First-principles data

## ordered In0.125Ga0.875Se0.625S0.375 (space group P3m1, #156)
r2SCAN+D3(BJ) results
cell volume per atom: 24 Å³/atom

## SnSi5Ge6 (space group C222, #21)
HSE results
calculated Eg^dir: 1.025 eV

## HfCuCd (space group P-62m, #189), using the HfCuZn cell parameters
r²SCAN results
D(E) averaged from about 0.2 eV below to about 0.2 eV above EF: 0.558 states/eV per atom

## hexagonal InGaO3 (space group P63/mmc, #194)
SOGGA results
calculated band gap: 1.5 eV
experiment: InGaO3 (β-Ga2O3 type, C2/m): band gap 3.3 eV (approximate)